Calculated properties

r²SCAN+U run on Mg7NiO8 (space group #123), Va_Ni^0 center finished: change in net magnetic moment per vacancy = 0.00 Bohr magnetons
r²SCAN run on Ba3O8Ti3 (space group #63), non-spin-polarized finished: average volume per atom = 14.3 Å3/atom
r²SCAN run on CuHf23N12 (space group #25) finished: formation energy = -1.25 eV per atom
r²SCAN run on Eu3HgO (space group Pm-3m), (211) surface finished: γ_surf = 0.69 J m⁻²
r²SCAN run on glaserite-type NaO8Rb3Ru2, Va_O^0 center finished: change in net magnetic moment per vacancy = 0.00 Bohr magnetons
the study of a defect (r²SCAN, against HSE06's band edges) run on kyanite (Al2O5Si), Fe_i center finished: mid-gap defect formation energy in the most favourable chemical-potential limit = 4.67 eV, midgap interstitial formation energy E_form relative to the elemental phase = 4.67 eV
r²SCAN run on cuprite cuprous oxide, Va_O^0 center, oxygen-rich environment finished: defect formation enthalpy ΔHf = 2.39 eV
r²SCAN (on a learned potential's structures, which DFT didn't relax again where its forces were small, with any size correction from that potential's own relaxations) run on rhombohedral lanthanum gallate (space group #167) finished: lowest energy barrier for long-range migration of interstitial Cu = 0.487 eV
r²SCAN+rVV10 run on Ga5Mn2Sc (space group #139) finished: modulus of rigidity (G) = 67 GPa, tensile modulus = 160 GPa
r²SCAN+rVV10 run on copper cadmium germanium sulfide (Cu2CdGeS4) (space group #121) finished: ρ = 4.68 g/cc, energy above the convex hull of competing phases = -5 meV atom⁻¹, atomisation energy per atom = 3.76 eV per atom; vs expt.: Cu2CdGeS4 (orthorhombic, Pmn21): density = 4.6 g/cm³ (calculated from X-ray cell)
G0W0 from r²SCAN run on erbium titanate (Er2Ti2O7) (space group #227) (remark: 4f levels left out) finished: one-shot GW band gap = 4.78 eV
r²SCAN (on a learned potential's structures, which DFT didn't relax again where its forces were small, with any size correction from that potential's own relaxations) run on Ruddlesden–Popper Ba3O7Sn2 finished: lowest energy barrier for long-range migration of interstitial Cu = 0.501 eV
the study of a defect (r²SCAN, against HSE06's band edges) run on HfN2Zn (space group #156), Cl_i center finished: mid-gap defect formation energy in the most favourable chemical-potential limit = 5.86 eV, Cl_i formation energy (EF at midgap, elemental Cl reference) = 3.68 eV
r²SCAN run on MgOY2 (space group #166), (10-17) facet finished: γ_surf = 0.97 J m⁻²
HSE run on MgTe5Zn4 (space group #82) finished: calculated direct band gap = 2.50 eV, calculated fundamental gap including spin–orbit effects = 2.19 eV
r²SCAN+rVV10 run on VZnZr (space group #139) finished: maximum local magnetic moment = 1.59 Bohr magnetons, μ0M = 0.00 T, magnitude of the spin polarisation P at the Fermi energy = 0.00 %, energy of the lowest non-ferromagnetic order relative to the ferromagnetic state = -66 meV per magnetic atom
RPBE run on Fe8Nb3Pt (space group #160), (0001) facet finished: RPBE adsorption energy of H = -0.65 eV
HSE run on MoN3Y (space group #15) finished: calculated band gap = 2.98 eV
r²SCAN, against HSE06's band edges run on Ca3O8Ta2 (space group #88), Na_i center finished: donor ionization energy = 1.07 eV, depth of the defect's deepest level from the nearer band edge = 1.07 eV
r²SCAN run on AlCNSi (space group #26), (120) facet finished: γ_surf = 2.48 J m⁻²
HSE run on Zn2Ta2O7 (space group C2/m) finished: formation energy = -2.37 eV per atom
r²SCAN run on CFe2ScSi (space group #63), (112) facet finished: E_vac − EF = 4.37 eV
HSE run on B2Cs2O6Zr (space group #166) finished: calculated direct band gap = 5.22 eV
RPBE run on Ag2PrZn3 (space group #191), (10-10) facet finished: RPBE adsorption energy of C = 2.53 eV